When the V$_\text{N}^{0}$ defect (site 3 of 4) in Hf$_3$Zr$_3$Nb$_2$N$_8$ (C2/m) (48-atom supercell, referenced to the pure elements) is calculated with MACE-MPA-0 (machine-learned potential), the formation energy is 3.0 eV.